calcium interstitial in amorphous La₂Si₂O₇, EF = Eg/2 above the VBM
functional: r2SCAN meta-GGA
remark: not checked against measurements; a learned potential made the glass
lowest-energy charge state: 2 e

clean GaN(10-10) slab, C atom (in CH3; bonded to 3 H, and to Ga of the surface) of reacted Pt(MeCp)Me3 (split into C8H13Pt (on Ga and N) and CH3 (on Ga)), surface coverage 1.01 nm⁻²
functional: r2SCAN ΔSCF on r2SCAN+rVV10 geometries
remark: not checked against measurements; other products may be lower
core-level C 1s binding-energy shift (relative to C bonded to 3 H and Pt in gaseous Pt(MeCp)Me3): -0.82 eV
initial-state part of the C 1s shift (relative to C bonded to 3 H and Pt in gaseous Pt(MeCp)Me3): 0.16 eV
final-state (screening) part of the C 1s shift (relative to C bonded to 3 H and Pt in gaseous Pt(MeCp)Me3): -0.98 eV

acid hydrolysis of the Sc–N bond in the ScN cluster model Sc(OH)₂(H₂O)-NHSc(OH)₂(H₂O) by aqueous H₃O⁺, 3 additional explicit water molecules, 1 M etchant, hydrolysis
functional: ωB97M-V/SMD//B3LYP-D4
remark: this method missed its lab check; the metal has fewer neighbors than in many solids, so may react far more easily than its film; the metal may hold too few waters; ωB97M-V's barriers on metals are below measured ones; forms with a further bridge, which can be much lower, were left out
activation free energy at 25 °C (largest rise from the reactants or any earlier minimum): 55.4 kJ/mol
log10 of the Eyring rate constant per bond (s⁻¹) at 25 °C and 1 M etchant: 3.1

unmodified AlN (10-10) surface, ordered monolayer of the phosphonic acid C11H25O3P (R-PO(OH)2 → RPO3H* + H*, R = undecyl, H* on a surface anion), grafting density 2.59 molecules/nm², 2 per simulation cell
functional: r2SCAN+rVV10 on rev-vdW-DF2 geometries
remark: this kind of calculation missed its lab check; such changes were mostly too negative; protons moved, so the layer isn't quite the equation's product
WF shift vs. uncoated substrate (flat-band vacuum-level step): 1.75 eV

gaseous Ti(SH)4, name: tetrakis(sulfanyl)titanium
functional: G0W0@ωB97X-D3(BJ)//ωB97X-D3(BJ)
remark: not checked against measurements
binding energy of the occupied level numbered 1 from the HOMO, degenerate sets counted once: 10.0 eV
binding energy of the occupied level numbered 2 from the HOMO, degenerate sets counted once: 10.3 eV
binding energy of the occupied level numbered 3 from the HOMO, degenerate sets counted once: 10.8 eV
binding energy of the occupied level numbered 4 from the HOMO, degenerate sets counted once: 11.1 eV
binding energy of the occupied level numbered 5 from the HOMO, degenerate sets counted once: 11.8 eV
binding energy of the occupied level numbered 6 from the HOMO, degenerate sets counted once: 14.2 eV

gaseous Si3Cl8, name: octachlorotrisilane
functional: binary-encounter-Bethe (BEB) theory on G0W0 levels//ωB97X-D3(BJ)
remark: not checked against measurements
peak position of the electron-impact ionization cross section: 68 eV

reaction Ru(CH2CHCH2)2(cod)* → Ru(CH2CHCH2)(cod)* + CH2CHCH2* on Ru(0001) precovered with 7.5 O per nm², 1.59 nm² cell, cod: 1,5-cyclooctadiene
functional: rev-vdW-DF2
remark: the saddle is mainly another motion than the bond's breaking
Ru–C distance in the transition state, breaking bond: 2.60 Å
magnitude of the TS imaginary frequency with the slab atoms held fixed: 93 cm^-1
q_Bader(ads) at the TS: 0.53 e
ZPE difference between transition state and initial state: -0.05 eV

InSb:Se (F-43m, N_Se = 9.0×10²⁰ cm⁻³, 6.25% of Sb sites), periodically repeated neutral impurity, at the pure host's r2SCAN+rVV10 lattice constants, SOC not included
functional: HSE06 on r2SCAN geometries
remark: this method missed its lab check; the sampled k-points may miss some valleys
optical (conductivity) effective mass of electrons: 0.213 mₑ
intraband plasma frequency: 2.41 eV

amorphous In-Ga-Zn oxide (In:Ga:Zn = 1:4:1), O atom (bonded to 2 In and 1 Ga; 3.84 Å from the defect) at an O vacancy with one H 3.1 Å away (charge -1; as H on metal; the missing O was bonded to 3 Ga; the metals nearest to the vacant site are Ga at 1.6 Å, Ga at 2.3 Å, Ga at 2.6 Å, Ga at 3.0 Å and Zn at 3.2 Å)
functional: r2SCAN meta-GGA
remark: not checked against measurements; a learned potential made the glass; it may ionize in a larger cell; metals trap two of the electrons, and in HSE06 such forms are almost never as stable as charge +1; includes a lasting rearrangement of the glass; without the cell's charged background, about 0.2 eV higher per unit of positive charge; with the core hole its sign may differ
initial-state O 1s core-level binding energy shift relative to the O average in the defect-free film: -0.23 eV
initial-state oxygen 1s core-electron binding energy minus that of the same atom without the defect: -0.10 eV

GeSe in non-crystalline form, reaction Ge-Se + HF → Ge-F + H-Se of one molecule with one Ge-Se bond, one selected typical bond of 2.4 Å, first shell of 2 Se and 2 Ge around the attacked Ge and 2 Ge around the departing Se, whose bond angle is 96°
functional: PBE0-D3(BJ) on r2SCAN+rVV10 geometries
remark: the same calculation in r2SCAN+rVV10 missed its lab check on reaction energies; a learned potential made the glass; the attacked bond doesn't fully break
reaction energy relative to the gas-phase molecule and the pristine glass (negative = exothermic): 0.86 eV

Si–N bond cleavage in Si(CH₂SiH₃)(OH)₂-NHSiH₃ (SiCN cluster model) by OH⁻ and N(CH₃)₄⁺ in aqueous solution, 3 additional explicit water molecules, 1 M preassociated etchant, associative pathway
functional: r2SCAN-D4/SMD//B3LYP-D4
remark: this method missed its lab check; ωB97M-V's Si-N barriers are far below those from measured etch rates
activation free energy at 25 °C (largest rise from the reactants or any earlier minimum): 65.8 kJ/mol
log10 k (Eyring, per bond, k in s⁻¹, 25 °C, 1 M preassociated etchant): 1.3

β-Si3N4(0001) with 6.0 NH2 and 6.0 NH per nm², band of the C-C stretch of CH bonded to two C and Ru (mixed with the bend of CH bonded to two C and Ru; the higher in wavenumber of 2 such; one mode per cell) at the reacting site after the step Ru(chd)(CO)3 → Ru(chd)(CO)2* + CO (chd = 1,3-cyclohexadiene), 1.5 nm² cell
functional: DFT (PBEsol)
remark: such values missed their lab check in r2SCAN+rVV10; the product may have lower forms
ν̃_harm: 1422 cm^-1